Relaxed structures from a DFT study of these cases:
- a 2-atom Al cluster on hydroxylated monoclinic HfO2(-111), with 2.3 terminal OH and 2.3 bridging OH per nm²
- a single Al adatom on hydroxylated monoclinic HfO2(-111), with 2.3 terminal OH and 2.3 bridging OH per nm²
- a 3-atom Al cluster on hydroxylated monoclinic HfO2(-111), with 2.3 terminal OH and 2.3 bridging OH per nm²
- a 4-atom Al cluster on hydroxylated monoclinic HfO2(-111), with 2.3 terminal OH and 2.3 bridging OH per nm²
- a 5-atom Al cluster on hydroxylated monoclinic HfO2(-111), with 2.3 terminal OH and 2.3 bridging OH per nm²
- a 6-atom Al cluster on hydroxylated monoclinic HfO2(-111), with 2.3 terminal OH and 2.3 bridging OH per nm²

They can include metastable forms and reference structures, such as a clean host or a free molecule. Learned potentials proposed many of the starting structures, and made any amorphous part.

A slab (Al6H12Hf36O78), relaxed in r2SCAN+rVV10 with the first 45 atoms held:
132
Lattice="11.8704 0 0 -4.9449 11.0328 0 0 0 29.8" pbc="T T F"
H 5.752 0.768 2.002
H 0.146 4.445 2.002
H 6.412 8.123 2.002
O 6.536 0.736 2.554
O 0.931 4.414 2.554
O 7.197 8.091 2.554
H 7.313 2.318 2.788
H 1.708 5.995 2.788
H -3.897 9.673 2.788
O 7.826 3.063 3.194
O 2.221 6.74 3.194
O -3.384 10.418 3.194
O 10.59 0.437 3.717
O 4.985 4.115 3.717
O -0.62 7.792 3.717
O 4.18 0.523 3.891
O -1.425 4.201 3.891
O 4.84 7.878 3.891
O 1.743 1.993 4.308
Hf 9.5 2.306 4.263
O 8.008 5.67 4.308
Hf 3.895 5.984 4.263
O 2.403 9.348 4.308
Hf -1.71 9.662 4.263
Hf 6.26 0.164 4.484
O 8.253 0.694 4.527
Hf 3.756 2.563 4.467
Hf 0.655 3.842 4.484
O 2.648 4.372 4.527
Hf -1.849 6.241 4.467
Hf 6.92 7.519 4.484
O -2.957 8.05 4.527
Hf 4.416 9.918 4.467
Hf 0.508 0.409 4.787
Hf 6.773 4.087 4.787
Hf 1.168 7.764 4.787
O 5.818 2.115 5.187
O 0.212 5.793 5.187
O 6.478 9.47 5.187
O -0.556 2.245 5.378
O 5.71 5.923 5.378
O 0.105 9.6 5.378
O 8.502 3.201 5.728
O 2.897 6.879 5.728
O -2.708 10.556 5.728
O 3.697 2.768 6.436
O -1.898 6.453 6.431
O 4.368 10.13 6.432
O 6.611 0.161 6.804
O 1.022 3.833 6.804
O 7.274 7.513 6.804
O 0.206 0.299 6.944
O 0.867 7.654 6.947
O 6.465 3.974 6.951
Hf 5.478 1.988 7.318
Hf -0.111 5.663 7.3
Hf 6.143 9.34 7.311
Hf -0.266 2.287 7.539
O 4.216 0.405 7.606
O -1.382 4.093 7.576
Hf 5.996 5.965 7.581
O 4.878 7.766 7.605
Hf 0.384 9.646 7.571
O 9.627 1.684 7.673
Hf 8.515 3.503 7.73
O 4.017 5.351 7.699
Hf 2.917 7.169 7.735
O -1.589 9.034 7.682
Hf -2.69 10.85 7.748
Hf 8.384 0.114 7.98
Hf 2.784 3.768 8.007
Hf -2.827 7.457 7.983
O 8.044 5.479 8.315
O 2.447 9.164 8.302
O 1.76 1.791 8.352
O 7.236 1.949 8.53
O 1.629 5.642 8.536
O -3.973 9.306 8.519
O 4.515 2.919 8.886
O -1.045 6.651 8.86
O 5.194 10.332 8.875
O -0.293 2.574 9.575
O 5.984 6.225 9.606
O 0.376 9.886 9.614
O 8.838 3.525 9.861
O 3.159 7.228 9.918
O -2.43 10.872 9.935
O 8.019 0 10.089
O 2.37 3.683 10.106
O -3.187 7.324 10.089
Hf 7.705 5.343 10.446
Hf 2.11 9.051 10.391
Hf 1.462 1.682 10.475
Hf 7.612 1.971 10.702
Hf 2.003 5.628 10.719
Hf -3.679 9.299 10.705
O 6.51 3.755 10.82
O 0 5.089 10.835
O 6.258 8.759 10.767
Hf 4.464 3.312 10.937
Hf -1.21 6.807 10.883
Hf 5.152 10.63 10.902
O 0.223 0.11 10.969
O 5.614 1.39 10.962
Hf -1.273 3.477 11.046
Hf 4.991 7.198 11.171
O 0.891 7.493 11.166
Hf -0.658 10.912 11.166
O -1.567 8.893 11.338
O 9.602 1.62 11.409
O 3.958 5.274 11.402
O 3.2 1.696 11.5
O 3.875 9.038 11.509
O 9.472 5.255 11.555
O 6.705 6.261 12.042
O 0.379 2.657 12.111
O 1.373 10.078 12.085
H 1.804 10.937 12.263
H 0.884 3.21 12.719
O 7.263 1.629 12.808
O -3.538 8.893 12.792
O 1.646 5.634 12.873
H 6.959 6.398 12.955
Al 0.703 7.251 13.117
Al -1.705 8.768 13.217
Al 5.416 1.965 13.275
H 7.971 1.419 13.43
H 2.469 5.611 13.381
H 7.549 8.962 13.361
Al 4.296 8.927 13.462
Al 1.776 9.393 14.055
Al -0.457 10.74 14.26

A slab (Al6H12Hf36O78), relaxed in r2SCAN+rVV10 with the first 45 atoms held:
132
Lattice="11.8704 0 0 -4.9449 11.0328 0 0 0 29.8" pbc="T T F"
H 5.752 0.768 2.002
H 0.146 4.445 2.002
H 6.412 8.123 2.002
O 6.536 0.736 2.554
O 0.931 4.414 2.554
O 7.197 8.091 2.554
H 7.313 2.318 2.788
H 1.708 5.995 2.788
H -3.897 9.673 2.788
O 7.826 3.063 3.194
O 2.221 6.74 3.194
O -3.384 10.418 3.194
O 10.59 0.437 3.717
O 4.985 4.115 3.717
O -0.62 7.792 3.717
O 4.18 0.523 3.891
O -1.425 4.201 3.891
O 4.84 7.878 3.891
O 1.743 1.993 4.308
Hf 9.5 2.306 4.263
O 8.008 5.67 4.308
Hf 3.895 5.984 4.263
O 2.403 9.348 4.308
Hf -1.71 9.662 4.263
Hf 6.26 0.164 4.484
O 8.253 0.694 4.527
Hf 3.756 2.563 4.467
Hf 0.655 3.842 4.484
O 2.648 4.372 4.527
Hf -1.849 6.241 4.467
Hf 6.92 7.519 4.484
O -2.957 8.05 4.527
Hf 4.416 9.918 4.467
Hf 0.508 0.409 4.787
Hf 6.773 4.087 4.787
Hf 1.168 7.764 4.787
O 5.818 2.115 5.187
O 0.212 5.793 5.187
O 6.478 9.47 5.187
O -0.556 2.245 5.378
O 5.71 5.923 5.378
O 0.105 9.6 5.378
O 8.502 3.201 5.728
O 2.897 6.879 5.728
O -2.708 10.556 5.728
O 3.692 2.745 6.428
O -1.899 6.452 6.439
O 4.358 10.108 6.429
O 6.6 0.14 6.791
O 1.01 3.84 6.795
O 7.278 7.511 6.809
O 0.206 0.289 6.939
O 6.465 3.978 6.941
O 0.863 7.66 6.946
Hf 5.499 1.97 7.287
Hf -0.122 5.669 7.308
Hf 6.151 9.331 7.29
Hf -0.271 2.275 7.537
O -1.379 4.088 7.597
Hf 5.992 5.96 7.595
O 4.89 7.77 7.616
Hf 0.384 9.626 7.612
O 4.229 0.404 7.655
O 9.63 1.674 7.666
Hf 8.513 3.495 7.738
O 4.009 5.37 7.683
Hf 2.916 7.21 7.742
O -1.598 9.026 7.693
Hf -2.685 10.843 7.75
Hf 8.357 0.114 7.964
Hf 2.764 3.795 7.95
Hf -2.837 7.445 8.006
O 1.773 1.78 8.335
O 8.046 5.468 8.334
O 2.427 9.169 8.351
O 7.236 1.95 8.483
O 1.643 5.669 8.519
O -3.986 9.306 8.541
O 4.546 3.006 8.813
O 5.206 10.343 8.84
O -1.061 6.648 8.88
O -0.28 2.542 9.562
O 5.987 6.179 9.624
O 0.346 9.795 9.658
O 8.801 3.5 9.885
O 3.219 7.28 9.937
O 2.387 3.655 10.029
O -2.417 10.867 9.956
O 3.082 11.024 10.047
O -3.204 7.315 10.11
Hf 1.469 1.687 10.471
Hf 7.698 5.319 10.477
Hf 2.121 9.069 10.542
O 5.593 1.383 10.706
Hf 2.063 5.607 10.675
Hf -3.696 9.295 10.709
Hf 7.594 1.927 10.769
Hf 4.5 3.208 10.768
O 0.021 5.052 10.78
Hf 5.145 10.638 10.798
O 0.22 0.115 10.945
Hf -1.179 6.786 10.902
O 6.214 8.772 10.856
Hf -1.262 3.466 11.032
O 6.513 3.725 11.004
O 0.857 7.412 11.112
Hf 4.951 7.167 11.215
Hf -0.628 10.929 11.163
O 4.021 5.165 11.303
O 9.665 1.588 11.39
O -1.635 8.858 11.421
O 3.238 1.737 11.517
O 9.494 5.24 11.558
O 3.894 9.251 11.717
O 0.409 2.673 12.098
O 6.73 6.3 12.064
O 1.175 10.17 12.077
H 1.738 10.956 12.415
H 0.898 3.342 12.603
O 7.336 1.293 12.682
O 1.704 5.373 12.782
O -3.634 9.113 12.839
H 6.859 6.195 13.009
Al 1.125 7.178 13.015
H 2.563 5.301 13.223
H 8.055 1.23 13.314
Al -1.859 8.868 13.259
Al 3.664 8.192 13.446
H 7.473 9.036 13.42
Al -0.041 10.525 14.079
Al -0.587 7.494 14.874
Al 1.655 8.855 14.949

A slab (Al6H12Hf36O78), relaxed in r2SCAN+rVV10 with the first 45 atoms held:
132
Lattice="11.8704 0 0 -4.9449 11.0328 0 0 0 29.8" pbc="T T F"
H 5.752 0.768 2.002
H 0.146 4.445 2.002
H 6.412 8.123 2.002
O 6.536 0.736 2.554
O 0.931 4.414 2.554
O 7.197 8.091 2.554
H 7.313 2.318 2.788
H 1.708 5.995 2.788
H -3.897 9.673 2.788
O 7.826 3.063 3.194
O 2.221 6.74 3.194
O -3.384 10.418 3.194
O 10.59 0.437 3.717
O 4.985 4.115 3.717
O -0.62 7.792 3.717
O 4.18 0.523 3.891
O -1.425 4.201 3.891
O 4.84 7.878 3.891
O 1.743 1.993 4.308
Hf 9.5 2.306 4.263
O 8.008 5.67 4.308
Hf 3.895 5.984 4.263
O 2.403 9.348 4.308
Hf -1.71 9.662 4.263
Hf 6.26 0.164 4.484
O 8.253 0.694 4.527
Hf 3.756 2.563 4.467
Hf 0.655 3.842 4.484
O 2.648 4.372 4.527
Hf -1.849 6.241 4.467
Hf 6.92 7.519 4.484
O -2.957 8.05 4.527
Hf 4.416 9.918 4.467
Hf 0.508 0.409 4.787
Hf 6.773 4.087 4.787
Hf 1.168 7.764 4.787
O 5.818 2.115 5.187
O 0.212 5.793 5.187
O 6.478 9.47 5.187
O -0.556 2.245 5.378
O 5.71 5.923 5.378
O 0.105 9.6 5.378
O 8.502 3.201 5.728
O 2.897 6.879 5.728
O -2.708 10.556 5.728
O 3.701 2.789 6.424
O -1.901 6.459 6.449
O 4.364 10.13 6.437
O 6.614 0.133 6.772
O 1.007 3.845 6.806
O 7.292 7.517 6.819
O 0.21 0.299 6.949
O 6.458 3.987 6.94
O 0.869 7.653 6.946
Hf 5.5 1.967 7.284
Hf -0.143 5.67 7.337
Hf 6.154 9.341 7.293
Hf 6.009 5.97 7.549
Hf 0.391 9.634 7.543
O 4.218 0.409 7.574
Hf -0.271 2.291 7.576
O -1.387 4.081 7.618
O 4.88 7.773 7.592
O 9.637 1.67 7.684
Hf 8.497 3.47 7.741
O 4.024 5.37 7.719
Hf 2.906 7.191 7.736
O -1.587 9.033 7.709
Hf -2.694 10.858 7.739
Hf 8.347 0.136 8.007
Hf 2.756 3.791 7.967
Hf -2.811 7.448 8.051
O 1.791 1.81 8.334
O 8.047 5.46 8.348
O 2.42 9.165 8.351
O 7.218 1.934 8.459
O 1.631 5.638 8.561
O -3.977 9.325 8.553
O 4.511 2.943 8.835
O -1.049 6.615 8.928
O 5.203 10.33 8.861
O -0.223 2.56 9.611
O 6.05 6.301 9.586
O 0.374 9.951 9.569
O 8.762 3.464 9.845
O 3.235 7.251 9.885
O -2.409 10.928 9.891
O 8.012 0.014 10.103
O 2.433 3.674 10.098
O -3.207 7.38 10.145
Hf 1.476 1.69 10.477
Hf 7.762 5.29 10.455
Hf 2.126 9.103 10.499
Hf 2.07 5.64 10.729
Hf -3.617 9.329 10.738
O 5.614 1.434 10.824
Hf 4.477 3.2 10.783
O 6.29 8.752 10.839
Hf 5.142 10.571 10.816
O 6.412 3.812 10.865
O 0.95 7.462 10.925
Hf 7.613 1.991 10.985
Hf -1.075 7.039 11.019
Hf 4.979 7.212 10.987
Hf -0.59 10.882 11.044
O 0.268 0.113 11.059
Hf -1.419 3.435 11.073
O 0.151 5.001 11.19
O -2.244 5.364 11.206
O 9.722 1.481 11.306
O 4.088 5.299 11.36
O -1.598 9.044 11.42
O 3.25 1.661 11.578
O 3.911 9.03 11.569
O 1.052 10.061 12.089
O 0.498 2.723 12.227
O 6.564 6.427 12.304
H 1.588 10.779 12.541
H 6.346 5.579 12.743
O 7.322 1.165 12.813
O 1.984 5.194 12.839
H 0.244 2.097 12.921
O -3.867 8.732 12.858
Al 0.304 4.593 13.039
Al 8.772 4.093 13.255
H -3.061 9.047 13.297
H 2.738 5.149 13.428
H 7.988 1.229 13.504
Al 8.003 6.987 13.468
Al -1.397 6.352 13.929
Al -1.189 3.919 15.011
Al 8.451 5.485 15.416

A slab (Al6H12Hf36O78), relaxed in r2SCAN+rVV10 with the first 45 atoms held:
132
Lattice="11.8704 0 0 -4.9449 11.0328 0 0 0 29.8" pbc="T T F"
H 5.752 0.768 2.002
H 0.146 4.445 2.002
H 6.412 8.123 2.002
O 6.536 0.736 2.554
O 0.931 4.414 2.554
O 7.197 8.091 2.554
H 7.313 2.318 2.788
H 1.708 5.995 2.788
H -3.897 9.673 2.788
O 7.826 3.063 3.194
O 2.221 6.74 3.194
O -3.384 10.418 3.194
O 10.59 0.437 3.717
O 4.985 4.115 3.717
O -0.62 7.792 3.717
O 4.18 0.523 3.891
O -1.425 4.201 3.891
O 4.84 7.878 3.891
O 1.743 1.993 4.308
Hf 9.5 2.306 4.263
O 8.008 5.67 4.308
Hf 3.895 5.984 4.263
O 2.403 9.348 4.308
Hf -1.71 9.662 4.263
Hf 6.26 0.164 4.484
O 8.253 0.694 4.527
Hf 3.756 2.563 4.467
Hf 0.655 3.842 4.484
O 2.648 4.372 4.527
Hf -1.849 6.241 4.467
Hf 6.92 7.519 4.484
O -2.957 8.05 4.527
Hf 4.416 9.918 4.467
Hf 0.508 0.409 4.787
Hf 6.773 4.087 4.787
Hf 1.168 7.764 4.787
O 5.818 2.115 5.187
O 0.212 5.793 5.187
O 6.478 9.47 5.187
O -0.556 2.245 5.378
O 5.71 5.923 5.378
O 0.105 9.6 5.378
O 8.502 3.201 5.728
O 2.897 6.879 5.728
O -2.708 10.556 5.728
O 3.701 2.739 6.432
O -1.912 6.427 6.43
O 4.351 10.118 6.429
O 6.607 0.147 6.803
O 1.009 3.821 6.797
O 7.266 7.499 6.785
O 0.202 0.305 6.94
O 6.465 3.97 6.934
O 0.874 7.661 6.946
Hf 5.503 1.97 7.295
Hf -0.118 5.653 7.292
Hf 6.15 9.339 7.29
Hf 5.99 5.95 7.531
Hf -0.27 2.277 7.597
O -1.377 4.089 7.622
O 4.88 7.77 7.623
Hf 0.384 9.633 7.625
O 4.24 0.405 7.659
O 9.621 1.69 7.683
O 4.005 5.356 7.657
Hf 2.906 7.184 7.729
O -1.58 9.033 7.677
Hf -2.686 10.849 7.749
Hf 8.523 3.501 7.755
Hf 8.361 0.124 7.972
Hf 2.764 3.774 7.956
Hf -2.838 7.468 7.972
O 1.788 1.779 8.343
O 8.012 5.471 8.337
O 2.436 9.155 8.36
O 7.242 1.963 8.521
O 1.635 5.634 8.507
O -3.962 9.316 8.46
O 4.565 3.001 8.834
O -1.028 6.683 8.826
O 5.196 10.386 8.817
O -0.257 2.529 9.627
O 5.935 6.165 9.567
O 0.355 9.804 9.686
O 8.811 3.567 9.95
O 3.138 7.199 9.919
O 2.428 3.644 10.045
O -3.189 7.321 10.042
O -2.399 10.865 9.985
O 3.059 11.002 10.073
Hf 1.455 1.65 10.494
Hf 7.681 5.363 10.468
Hf 2.129 9.054 10.5
O 6.201 8.717 10.579
O 0.006 5.062 10.744
Hf 2.021 5.556 10.682
Hf -3.716 9.279 10.738
O 5.59 1.372 10.792
Hf 7.603 1.944 10.777
Hf 4.503 3.197 10.793
Hf -1.13 6.868 10.823
Hf 5.122 10.579 10.781
O 0.192 0.067 10.946
O 6.504 3.765 11.012
Hf 4.987 7.161 11.026
Hf -1.27 3.494 11.191
O 0.934 7.418 11.247
Hf -0.671 10.904 11.25
O 9.636 1.555 11.352
O 4.024 5.216 11.37
O -1.542 8.851 11.398
O 3.246 1.728 11.557
O -2.413 5.387 11.583
O 3.944 9.014 11.552
O 0.474 2.615 12.072
O 6.653 6.429 12.071
O 1.267 10.119 12.165
H 1.746 11.02 12.432
H 7.184 7.174 12.471
O -3.854 8.699 12.606
O 7.316 1.286 12.7
O 1.857 5.496 12.824
H 0.747 2.806 12.972
Al 0.796 6.926 13.206
Al -2.194 8.565 13.151
H 8.071 1.266 13.296
H 2.701 5.366 13.265
Al -1.665 5.461 13.516
Al 1.136 9.342 13.988
Al -1.034 10.485 14.491
Al -0.962 7.448 15.069
H 3.087 0.119 15.682

A slab (Al6H12Hf36O78), relaxed in PBEsol with the first 45 atoms held:
132
Lattice="11.8704 0 0 -4.9449 11.0328 0 0 0 29.8" pbc="T T F"
H 5.752 0.768 2.002
H 0.146 4.445 2.002
H 6.412 8.123 2.002
O 6.536 0.736 2.554
O 0.931 4.414 2.554
O 7.197 8.091 2.554
H 7.313 2.318 2.788
H 1.708 5.995 2.788
H -3.897 9.673 2.788
O 7.826 3.063 3.194
O 2.221 6.74 3.194
O -3.384 10.418 3.194
O 10.59 0.437 3.717
O 4.985 4.115 3.717
O -0.62 7.792 3.717
O 4.18 0.523 3.891
O -1.425 4.201 3.891
O 4.84 7.878 3.891
O 1.743 1.993 4.308
Hf 9.5 2.306 4.263
O 8.008 5.67 4.308
Hf 3.895 5.984 4.263
O 2.403 9.348 4.308
Hf -1.71 9.662 4.263
Hf 6.26 0.164 4.484
O 8.253 0.694 4.527
Hf 3.756 2.563 4.467
Hf 0.655 3.842 4.484
O 2.648 4.372 4.527
Hf -1.849 6.241 4.467
Hf 6.92 7.519 4.484
O -2.957 8.05 4.527
Hf 4.416 9.918 4.467
Hf 0.508 0.409 4.787
Hf 6.773 4.087 4.787
Hf 1.168 7.764 4.787
O 5.818 2.115 5.187
O 0.212 5.793 5.187
O 6.478 9.47 5.187
O -0.556 2.245 5.378
O 5.71 5.923 5.378
O 0.105 9.6 5.378
O 8.502 3.201 5.728
O 2.897 6.879 5.728
O -2.708 10.556 5.728
O 3.7 2.782 6.436
O -1.881 6.475 6.427
O 4.365 10.149 6.441
O 6.625 0.165 6.802
O 1.028 3.84 6.798
O 7.268 7.526 6.805
O 0.205 0.299 6.943
O 6.475 3.98 6.943
O 0.861 7.65 6.949
Hf 5.49 1.987 7.295
Hf -0.099 5.647 7.287
Hf 6.122 9.34 7.313
Hf -0.261 2.295 7.533
O -1.391 4.09 7.543
Hf 0.398 9.652 7.536
O 4.21 0.412 7.567
Hf 5.982 5.97 7.59
O 4.869 7.76 7.576
O 9.64 1.679 7.721
Hf 8.509 3.491 7.73
O 4.011 5.358 7.695
O -1.584 9.034 7.709
Hf -2.701 10.854 7.742
Hf 2.895 7.168 7.759
Hf 8.376 0.116 8.022
Hf 2.781 3.792 8.025
Hf -2.851 7.473 7.961
O 1.752 1.794 8.345
O 8.067 5.489 8.292
O 2.409 9.169 8.341
O 7.232 1.969 8.536
O -3.998 9.313 8.549
O 1.625 5.621 8.563
O 4.564 2.959 8.858
O -1.093 6.588 8.856
O 5.176 10.264 8.914
O -0.256 2.696 9.552
O 6 6.211 9.615
O 0.383 9.974 9.567
O 8.782 3.544 9.893
O 3.232 7.245 9.869
O -2.379 10.876 9.887
O 8.015 0.054 10.111
O 2.418 3.648 10.123
O -3.196 7.369 10.071
Hf 7.753 5.373 10.393
Hf 1.457 1.701 10.469
Hf 2.112 9.033 10.469
Hf -3.582 9.337 10.72
Hf 7.645 1.976 10.795
Hf 2.027 5.697 10.821
Hf -1.12 6.904 10.794
O 0.85 7.478 10.819
O 0.24 0.124 10.857
O 5.647 1.397 10.895
Hf 4.412 3.089 10.886
Hf 5.138 10.711 10.931
Hf -1.231 3.53 11.058
O 0.062 5.149 11.055
Hf -0.582 10.819 11.067
O 6.536 3.847 11.168
Hf 4.891 7.199 11.191
O 6.271 8.803 11.209
O 4.109 5.147 11.256
O 9.67 1.671 11.378
O -1.606 8.93 11.401
O -2.326 5.343 11.49
O 3.86 9.143 11.513
O 3.209 1.565 11.566
O 0.41 2.665 12.082
O 7.037 6.436 12.065
O 1.01 9.944 12.097
H 7.635 7.199 12.236
H 1.028 3.334 12.502
O 2.091 4.665 12.828
O -3.84 9.044 12.85
H 1.637 10.345 12.79
O 7.432 2.316 12.914
Al 6.251 3.713 13.122
Al 3.947 5.027 13.159
Al 6.193 8.898 13.31
H 7.703 1.533 13.464
H 1.604 5.144 13.526
H -3.111 8.993 13.492
Al 3.819 9.988 13.513
Al 3.93 7.416 13.923
Al 6.318 6.213 13.962

A slab (Al6H12Hf36O78), relaxed in rev-vdW-DF2 with the first 45 atoms held:
132
Lattice="11.8704 0 0 -4.9449 11.0328 0 0 0 29.8" pbc="T T F"
H 5.752 0.768 2.002
H 0.146 4.445 2.002
H 6.412 8.123 2.002
O 6.536 0.736 2.554
O 0.931 4.414 2.554
O 7.197 8.091 2.554
H 7.313 2.318 2.788
H 1.708 5.995 2.788
H -3.897 9.673 2.788
O 7.826 3.063 3.194
O 2.221 6.74 3.194
O -3.384 10.418 3.194
O 10.59 0.437 3.717
O 4.985 4.115 3.717
O -0.62 7.792 3.717
O 4.18 0.523 3.891
O -1.425 4.201 3.891
O 4.84 7.878 3.891
O 1.743 1.993 4.308
Hf 9.5 2.306 4.263
O 8.008 5.67 4.308
Hf 3.895 5.984 4.263
O 2.403 9.348 4.308
Hf -1.71 9.662 4.263
Hf 6.26 0.164 4.484
O 8.253 0.694 4.527
Hf 3.756 2.563 4.467
Hf 0.655 3.842 4.484
O 2.648 4.372 4.527
Hf -1.849 6.241 4.467
Hf 6.92 7.519 4.484
O -2.957 8.05 4.527
Hf 4.416 9.918 4.467
Hf 0.508 0.409 4.787
Hf 6.773 4.087 4.787
Hf 1.168 7.764 4.787
O 5.818 2.115 5.187
O 0.212 5.793 5.187
O 6.478 9.47 5.187
O -0.556 2.245 5.378
O 5.71 5.923 5.378
O 0.105 9.6 5.378
O 8.502 3.201 5.728
O 2.897 6.879 5.728
O -2.708 10.556 5.728
O -1.887 6.466 6.443
O 4.353 10.129 6.45
O 3.69 2.772 6.454
O 6.622 0.159 6.811
O 1.031 3.838 6.818
O 7.271 7.514 6.816
O 0.203 0.298 6.957
O 6.471 3.975 6.959
O 0.861 7.643 6.97
Hf 5.484 1.99 7.315
Hf -0.097 5.651 7.316
Hf 6.132 9.336 7.321
O 4.215 0.407 7.613
Hf -0.265 2.29 7.559
O -1.391 4.09 7.577
Hf 5.981 5.959 7.623
O 4.873 7.761 7.629
Hf 0.397 9.64 7.569
O 9.629 1.679 7.716
Hf 8.507 3.491 7.747
O 4.005 5.347 7.695
O -1.582 9.022 7.714
Hf 2.899 7.159 7.787
Hf -2.7 10.845 7.763
Hf 8.365 0.11 8.029
Hf -2.851 7.459 7.994
Hf 2.775 3.782 8.063
O 8.062 5.482 8.334
O 1.754 1.787 8.385
O 2.414 9.157 8.378
O 7.226 1.96 8.569
O 1.625 5.617 8.611
O -3.993 9.304 8.56
O 4.569 2.965 8.9
O -1.085 6.585 8.907
O 5.191 10.324 8.904
O -0.269 2.666 9.596
O 0.366 9.923 9.621
O 5.966 6.137 9.66
O 8.776 3.533 9.931
O 3.243 7.23 9.942
O -2.388 10.851 9.925
O 8.007 0.015 10.137
O -3.201 7.341 10.116
O 2.423 3.639 10.183
Hf 1.455 1.679 10.524
Hf 7.733 5.363 10.459
Hf 2.122 9.019 10.534
Hf 7.639 1.948 10.822
Hf -3.639 9.308 10.773
O 5.636 1.365 10.912
Hf 4.424 3.078 10.941
Hf 2.028 5.678 10.915
Hf -1.131 6.885 10.865
O 0.851 7.46 10.911
O 6.232 8.765 10.928
Hf 5.148 10.635 10.911
O 0.24 0.108 10.961
Hf -1.248 3.495 11.12
O 0.054 5.113 11.092
Hf -0.604 10.781 11.131
O 6.541 3.807 11.262
Hf 4.923 7.207 11.278
O 9.651 1.613 11.411
O 4.116 5.129 11.402
O -1.63 8.908 11.503
O 3.203 1.543 11.633
O -2.346 5.319 11.583
O 3.859 9.157 11.635
O 6.943 6.428 12.126
O 0.378 2.612 12.156
O 1.029 9.938 12.171
H 7.484 7.231 12.345
H 0.994 3.261 12.6
O 2.05 4.583 12.913
O -3.963 8.881 12.877
H 1.618 10.294 12.904
O 7.428 2.203 12.969
Al 6.271 3.613 13.236
Al 3.905 4.88 13.307
H -3.146 8.819 13.409
H 7.761 1.464 13.541
H 1.558 5.052 13.614
Al 3.899 9.921 13.729
Al 3.792 7.314 13.955
Al 6.242 8.73 14.027
Al 6.309 6.102 14.102

A slab (Al6H12Hf36O78), relaxed in PBEsol with the first 45 atoms held:
132
Lattice="11.8704 0 0 -4.9449 11.0328 0 0 0 29.8" pbc="T T F"
H 5.752 0.768 2.002
H 0.146 4.445 2.002
H 6.412 8.123 2.002
O 6.536 0.736 2.554
O 0.931 4.414 2.554
O 7.197 8.091 2.554
H 7.313 2.318 2.788
H 1.708 5.995 2.788
H -3.897 9.673 2.788
O 7.826 3.063 3.194
O 2.221 6.74 3.194
O -3.384 10.418 3.194
O 10.59 0.437 3.717
O 4.985 4.115 3.717
O -0.62 7.792 3.717
O 4.18 0.523 3.891
O -1.425 4.201 3.891
O 4.84 7.878 3.891
O 1.743 1.993 4.308
Hf 9.5 2.306 4.263
O 8.008 5.67 4.308
Hf 3.895 5.984 4.263
O 2.403 9.348 4.308
Hf -1.71 9.662 4.263
Hf 6.26 0.164 4.484
O 8.253 0.694 4.527
Hf 3.756 2.563 4.467
Hf 0.655 3.842 4.484
O 2.648 4.372 4.527
Hf -1.849 6.241 4.467
Hf 6.92 7.519 4.484
O -2.957 8.05 4.527
Hf 4.416 9.918 4.467
Hf 0.508 0.409 4.787
Hf 6.773 4.087 4.787
Hf 1.168 7.764 4.787
O 5.818 2.115 5.187
O 0.212 5.793 5.187
O 6.478 9.47 5.187
O -0.556 2.245 5.378
O 5.71 5.923 5.378
O 0.105 9.6 5.378
O 8.502 3.201 5.728
O 2.897 6.879 5.728
O -2.708 10.556 5.728
O 3.695 2.752 6.428
O -1.899 6.46 6.437
O 4.361 10.114 6.429
O 6.601 0.146 6.792
O 1.01 3.842 6.795
O 7.279 7.514 6.809
O 0.21 0.291 6.938
O 6.468 3.978 6.94
O 0.865 7.662 6.944
Hf 5.496 1.969 7.28
Hf -0.124 5.667 7.301
Hf 6.152 9.327 7.284
Hf -0.268 2.28 7.536
O 4.224 0.406 7.644
O -1.383 4.088 7.582
Hf 5.995 5.965 7.593
O 4.887 7.77 7.604
Hf 0.391 9.633 7.614
O 9.631 1.677 7.678
Hf 8.51 3.496 7.737
O 4.012 5.375 7.691
Hf 2.908 7.213 7.742
O -1.593 9.031 7.707
Hf -2.69 10.843 7.75
Hf 8.36 0.113 7.968
Hf 2.765 3.805 7.955
Hf -2.836 7.451 8.011
O 1.768 1.784 8.338
O 8.042 5.471 8.335
O 2.425 9.173 8.351
O 7.236 1.949 8.493
O 1.642 5.668 8.516
O -3.985 9.307 8.541
O 4.546 3.003 8.809
O 5.207 10.335 8.837
O -1.07 6.636 8.874
O -0.279 2.561 9.56
O 5.987 6.191 9.622
O 0.358 9.822 9.656
O 8.803 3.509 9.883
O 3.223 7.287 9.926
O 2.392 3.663 10.031
O -2.42 10.877 9.956
O 3.089 11.024 10.05
O -3.206 7.321 10.113
Hf 1.468 1.696 10.469
Hf 7.697 5.322 10.477
Hf 2.117 9.071 10.561
O 5.602 1.397 10.723
Hf 7.603 1.936 10.747
Hf 2.071 5.623 10.676
Hf -3.684 9.307 10.717
Hf 4.497 3.211 10.762
O 0.023 5.059 10.792
Hf 5.146 10.637 10.791
O 0.217 0.128 10.942
Hf -1.188 6.787 10.895
O 6.224 8.785 10.877
Hf -1.257 3.474 11.036
O 6.517 3.726 11.014
O 0.845 7.417 11.075
Hf 4.952 7.175 11.197
Hf -0.623 10.938 11.152
O 4.028 5.172 11.298
O 9.659 1.595 11.396
O -1.625 8.863 11.402
O 3.242 1.741 11.514
O 9.491 5.242 11.559
O 3.905 9.243 11.72
O 0.418 2.693 12.096
O 6.719 6.303 12.057
O 1.174 10.179 12.093
H 1.772 11.03 12.406
H 0.912 3.409 12.559
O 7.336 1.222 12.66
O 1.703 5.357 12.776
O -3.605 9.144 12.84
H 6.81 6.17 13.012
Al 1.073 7.17 12.999
H 2.59 5.337 13.197
H 8.092 1.121 13.262
Al -1.815 8.885 13.259
Al 3.64 8.142 13.434
H 7.499 9.065 13.435
Al 0.039 10.564 14.007
Al -0.615 7.444 14.903
Al 1.641 8.831 14.94
